Simulation summary

Crystal; Symmetry; Theory; Result
rubidium copper selenide (Rb3Cu4Se8); P4/m; r2SCAN; heat of formation -0.50 eV per atom
yttrium cobalt silicide (YCo2Si2); I4/mmm; PBE; theoretical band gap 0.00 eV